crystal; symmetry; case; method; remark; result; expt.
Cu2HgSnS2Se2; P1; at 4 GPa; DFT-r2SCAN; -; "spectral reflectance at 589 nm 29.00 %; real refractive index (589 nm) 3.039; extinction coefficient k at 589 nm 0.897; real refractive index (193 nm) 2.079; extinction coefficient k at 193 nm 1.659"; -
PdCu; R-3m, No. 166; at 9 GPa; r²SCAN-L; -; "spectral reflectance at 589 nm 66.08 %; real refractive index (589 nm) 2.137; extinction coefficient k at 589 nm 3.919; real refractive index (193 nm) 1.106; extinction coefficient k at 193 nm 1.646"; -
BiF3; Cmcm, No. 63; -; G0W0+BSE; -; "spectral reflectance at 589 nm 10.56 %; real refractive index (589 nm) 1.963"; BiF3 (cubic, Fm-3m): refractive index 1.74 (at 589 nm)
hexagonal NbB2; -; applied [11-20]–[0001] shear of +4.5%; DFT-r2SCAN; -; "spectral reflectance at 589 nm 69.29 %; real refractive index (589 nm) 2.121; extinction coefficient k at 589 nm 4.230; real refractive index (193 nm) 2.420; extinction coefficient k at 193 nm 1.995"; -
Ag2AsOF5; Imm2; +1% biaxial strain in the (001) plane; DD-RSH-CAM; -; "spectral reflectance at 589 nm 2.861 %; real refractive index (589 nm) 1.407; extinction coefficient k at 589 nm 0.000; real refractive index (193 nm) 1.506; extinction coefficient k at 193 nm 0.002"; -
Zr2Ta3Cr; R-3m, No. 166; uniaxial [1-100] strain of +2.4%; DFT-r2SCAN; -; "spectral reflectance at 589 nm 58.52 %; real refractive index (589 nm) 3.769; extinction coefficient k at 589 nm 3.688; real refractive index (193 nm) 1.529; extinction coefficient k at 193 nm 2.569"; -
Mo2Si; P-62m, No. 189; -; DFT-r2SCAN; -; "spectral reflectance at 589 nm 61.87 %; real refractive index (589 nm) 4.062; extinction coefficient k at 589 nm 4.122; real refractive index (193 nm) 1.830; extinction coefficient k at 193 nm 2.331"; -
Nb2Pt; I4/mcm; -; DFT-r2SCAN; -; "spectral reflectance at 589 nm 58.52 %; real refractive index (589 nm) 3.710; extinction coefficient k at 589 nm 3.687; real refractive index (193 nm) 1.366; extinction coefficient k at 193 nm 2.135"; -
Ge4SSeTe2; I-42m, No. 121; -; DFT-r2SCAN; -; "spectral reflectance at 589 nm 43.74 %; real refractive index (589 nm) 2.918; extinction coefficient k at 589 nm 2.323; real refractive index (193 nm) 1.130; extinction coefficient k at 193 nm 2.041"; -
Pt2Cu3Au3; Pm, No. 6; Pm ordering, 33% unlike pairs; DFT-PBEsol; -; "spectral reflectance at 589 nm 67.55 %; real refractive index (589 nm) 1.774; extinction coefficient k at 589 nm 3.764; extinction coefficient k at 193 nm 1.621"; -
SnSi6C3Ge4; Cm, No. 8; uniaxial [100] strain of +1.5%; DFT-PBEsol; -; "spectral reflectance at 589 nm 54.54 %; extinction coefficient k at 193 nm 2.404"; -
PdIn2F5; P4/mmm, No. 123; -; MVS; doubtful: the k-mesh, or the interpolation on it, may be too coarse; "spectral reflectance at 589 nm 5.299 %; real refractive index (589 nm) 1.597; extinction coefficient k at 589 nm 0.036"; -
TiRuAl3; P3m1, No. 156; -; DFT (LDA); -; "spectral reflectance at 589 nm 52.04 %; real refractive index (589 nm) 3.175; extinction coefficient k at 589 nm 3.008; real refractive index (193 nm) 1.492; extinction coefficient k at 193 nm 2.464"; -
Hf6CrSn2; P-62m; +3.6% biaxial strain in the (10-10) plane; DFT-r2SCAN; -; "spectral reflectance at 589 nm 49.43 %; real refractive index (589 nm) 3.295; real refractive index (193 nm) 1.689; extinction coefficient k at 193 nm 2.125"; -
CuPtO3; Cmmm, No. 65; -; DFT-r2SCAN; -; "spectral reflectance at 589 nm 33.89 %; real refractive index (589 nm) 2.942; extinction coefficient k at 589 nm 1.504; real refractive index (193 nm) 1.711; extinction coefficient k at 193 nm 1.284"; -
HgTe; P63/mmc, No. 194; -; DFT-r2SCAN; doubtful: it relaxed to a cell whose proportions differ from the given one's by over 8%; "spectral reflectance at 589 nm 28.72 %; real refractive index (589 nm) 2.951; extinction coefficient k at 589 nm 0.974; real refractive index (193 nm) 1.114; extinction coefficient k at 193 nm 1.621"; HgTe (F-43m): refractive index 3.7
InNbP2O8; C2/m, No. 12; at 9 GPa; DFT-r2SCAN; doubtful: the result may have an error that comes from the set-up or the analysis; "spectral reflectance at 589 nm 5.354 %; real refractive index (589 nm) 1.600; extinction coefficient k at 589 nm 0.046"; -
UAu2Si2; I4/mmm, No. 139; -; DFT-PBEsol; -; "spectral reflectance at 589 nm 53.50 %; real refractive index (589 nm) 3.652; extinction coefficient k at 589 nm 3.127; real refractive index (193 nm) 1.524; extinction coefficient k at 193 nm 2.325"; -
GaAlNSb; Pmn21; -; rev-vdW-DF2; doubtful: the cell's symmetry or starting geometry may have kept it from a lower structure; "spectral reflectance at 589 nm 46.26 %; real refractive index (589 nm) 2.295; extinction coefficient k at 589 nm 2.495; real refractive index (193 nm) 1.189; extinction coefficient k at 193 nm 1.986"; -
Sr2LuInTe4; P2/m, No. 10; at 3 GPa; mBJ; -; "spectral reflectance at 589 nm 30.09 %; real refractive index (589 nm) 3.303; extinction coefficient k at 589 nm 0.619; real refractive index (193 nm) 1.284; extinction coefficient k at 193 nm 2.170"; -
Cd2ZnS2Se; I4mm; -; DFT-PBEsol; -; "spectral reflectance at 589 nm 33.33 %; real refractive index (589 nm) 3.713; extinction coefficient k at 589 nm 0.252; real refractive index (193 nm) 1.358; extinction coefficient k at 193 nm 2.004"; -
SrAl2PtO6; R-3, No. 148; -; DFT-HSE06; -; "spectral reflectance at 589 nm 9.496 %; real refractive index (589 nm) 1.891; extinction coefficient k at 589 nm 0.000; real refractive index (193 nm) 2.556; extinction coefficient k at 193 nm 0.965"; -
Ir8Ni; I4/mmm, No. 139; -; DFT-r2SCAN; -; "spectral reflectance at 589 nm 75.56 %; real refractive index (589 nm) 2.993; real refractive index (193 nm) 0.896"; -
Ta2B; I4/mcm; +3% biaxial strain in the (001) plane; DFT-r2SCAN; -; "spectral reflectance at 589 nm 50.09 %; real refractive index (589 nm) 3.957; extinction coefficient k at 589 nm 2.672; real refractive index (193 nm) 2.567; extinction coefficient k at 193 nm 2.148"; -
Nb8AlCr3Mo4; Pm-3m; -; DFT-r2SCAN; -; "spectral reflectance at 589 nm 58.05 %; real refractive index (589 nm) 3.871; extinction coefficient k at 589 nm 3.631; real refractive index (193 nm) 0.973; extinction coefficient k at 193 nm 2.925"; -
γ′-Co4N; -; at 8 GPa; vdW-DF2; -; "spectral reflectance at 589 nm 56.65 %; real refractive index (589 nm) 2.578; extinction coefficient k at 589 nm 3.314; real refractive index (193 nm) 0.937; extinction coefficient k at 193 nm 1.989"; -
Mg4GaSn5; P4/mmm, No. 123; uniaxial [110] strain of +3%; r²SCAN+rVV10; -; "spectral reflectance at 589 nm 73.93 %; real refractive index (589 nm) 2.423; extinction coefficient k at 589 nm 5.046; real refractive index (193 nm) 0.228; extinction coefficient k at 193 nm 2.107"; -
PdPt3Sn8; Pm-3m, No. 221; -; DFT-r2SCAN; -; "spectral reflectance at 589 nm 62.71 %; extinction coefficient k at 589 nm 3.943; extinction coefficient k at 193 nm 2.361"; -
tetragonal InTe; I4/mcm, No. 140; uniaxial [001] strain of +2.4%; DFT-PBEsol; -; "spectral reflectance at 589 nm 53.53 %; real refractive index (589 nm) 5.268; extinction coefficient k at 589 nm 2.461; real refractive index (193 nm) 0.928; extinction coefficient k at 193 nm 2.101"; -
CdZn5; Cmmm; -; DFT-PBEsol; -; "spectral reflectance at 589 nm 92.75 %; real refractive index (589 nm) 0.572; extinction coefficient k at 589 nm 5.391; real refractive index (193 nm) 0.143; extinction coefficient k at 193 nm 1.823"; -
Zn2SeTe; Pmmn, No. 59; -; DFT-r2SCAN; -; "spectral reflectance at 589 nm 33.64 %; real refractive index (589 nm) 3.719; extinction coefficient k at 589 nm 0.387; real refractive index (193 nm) 1.130; extinction coefficient k at 193 nm 2.087"; -
MoSnS2Te2; P-3m1, No. 164; -; rev-vdW-DF2; -; "spectral reflectance at 589 nm 61.68 %; real refractive index (589 nm) 2.699; extinction coefficient k at 589 nm 3.806; real refractive index (193 nm) 0.988; extinction coefficient k at 193 nm 1.908"; -